{"compound": "AlGa3NP3", "space_group": "Pmm2", "system": "In_Al defect, 1/4 substitution", "method": "r2SCAN meta-GGA", "length of lattice vector a [Å]": 3.720, "unit-cell edge length b [Å]": 3.725, "c [Å]": 10.42, "mean distance between the dopant and its 4 nearest neighbours [Å]": 2.474, "lattice volume change on a per-atom basis [%]": 1.466}
{"compound": "titanium tin sulfide (TiSn3S8)", "space_group": "R-3m", "system": "Br_S defect (next to 2 Sn and 1 Ti), 1/16 substitution", "method": "r2SCAN meta-GGA", "length of lattice vector a [Å]": 7.404, "c [Å]": 17.77, "mean distance between the dopant and its 3 nearest neighbours [Å]": 2.853, "lattice volume change on a per-atom basis [%]": 1.962}
{"compound": "tantalum tungsten vanadium carbide (Ta2W2VC5)", "space_group": "I4/mmm", "method": "r2SCAN meta-GGA", "length of lattice vector a [Å]": 3.097, "c [Å]": 21.79, "volumetric mass density [g/cm^3]": 13.36, "average nearest-neighbour interatomic distance [Å]": 2.123, "shortest interatomic distance [Å]": 2.056}
{"compound": "scandium gallium niobium oxide (ScGaNb2O8)", "space_group": "P-1", "method": "r2SCAN meta-GGA", "length of lattice vector a [Å]": 4.724, "unit-cell edge length b [Å]": 5.640, "c [Å]": 10.05, "volumetric mass density [g/cm^3]": 5.314, "average nearest-neighbour interatomic distance [Å]": 1.931, "average distance d_avg from Sc to the 6 nearest atoms [Å]": 2.113}
{"compound": "YWAs3", "space_group": "P21/m", "method": "r2SCAN meta-GGA", "length of lattice vector a [Å]": 7.364, "unit-cell edge length b [Å]": 4.278, "c [Å]": 10.06, "volumetric mass density [g/cm^3]": 5.481, "average nearest-neighbour interatomic distance [Å]": 2.497, "lattice parameter β (conventional cell) [°]": 108.0}
{"compound": "Sr2Al3Sn intermetallic", "space_group": "R-3m", "system": "Tl_Al defect, 1/12 substitution", "method": "r2SCAN meta-GGA", "length of lattice vector a [Å]": 5.825, "c [Å]": 15.39, "mean distance between the dopant and its 6 nearest neighbours [Å]": 3.080, "lattice volume change on a per-atom basis [%]": 1.878}
{"compound": "TlRuOCl4", "system": "2D sheet", "method": "r2SCAN meta-GGA", "length of lattice vector a [Å]": 3.665, "unit-cell edge length b [Å]": 7.088, "thickness between the outermost atoms [Å]": 3.273}
{"compound": "yttrium palladium arsenide (YPdAs)", "space_group": "P31m", "method": "r2SCAN meta-GGA", "length of lattice vector a [Å]": 7.081, "c [Å]": 4.008}